Calculated properties

Interstitial F diffusion in zinc-blende boron nitride (1- charge state) was studied in RPA+ on HSE06's orbitals (remark: r2SCAN's barrier changed by -0.42 eV from the smaller supercell to the larger, so it may not be converged in the cell's size; r2SCAN's value in the smaller cell, where this and the later corrections are taken, differs from the larger cell's by 0.39 eV; this method missed its lab check), where its migration energy for three-dimensional diffusion equals 1.20 eV.
Within r²SCAN, the (100) surface of Mn3Si (Pmmn) (ending in Mn3Si over Mn3Si) is found to have a γ<sub>surf</sub> of 1.62 J/m².
Within r²SCAN with HSE06 band edges, Co on Li's site in Li4Ta3NbO12 (R3) (site 3a at 0 0 0.75) (remark: further charges may be stable) is found to have a zero-phonon energy for electron capture at a centre of charge +3 of 3.80 eV, a Franck-Condon shift d<sub>FC</sub> for capture of an electron by a center of charge +3 of 0.70 eV, an average phonon energy for electron capture in charge state +3 of 73 meV, a lower bound on the Huang–Rhys factor S for electron capture in charge state +3 of 9.6, a configuration-coordinate crossing-point barrier for electron capture by the +3 charge state of 3.43 eV and an E<sub>em</sub> (radiative e⁻ capture, initial charge +3) of 3.10 eV.
Within r²SCAN+rVV10 with HSE06 band edges, Al vacancy in CuAu-ordered InAlAs2 (P-4m2) (in the growth that favours it most) (remark: further charges may be stable) is found to have a defect formation energy with E<sub>F</sub> halfway between the VBM and CBM of 2.59 eV.